According to PBEsol on HSE06 geometries, the complex formed by O on the N site and Mg on the B site (O(N)–Mg(B)) in hexagonal BN (at the measured lattice, charge +1, spin 1/2, about Cs symmetry, nucleus: B with 3 N at 1.44 to 1.45 Å, 3.76 Å from the atom with the most spin, mean of 2 alike) has a ¹¹B isotropic HFCC of 3.72 MHz, an axial part b of the boron-11 hyperfine tensor (where A∥ = a + 2b) of 0.86 MHz, a ¹¹B nuclear quadrupole coupling eQV_zz/h of 3.45 MHz and a local spin population from Voronoi analysis of 0.004 electrons.